Simulation summary

[DFT-r2SCAN] SrBaNF (R3m) (remark: doubtful): electron effective mass m* = 0.38 m₀
[DFT-PBEsol] Cs2SnCl5Br (I4mm): electron effective mass m* = 0.50 m₀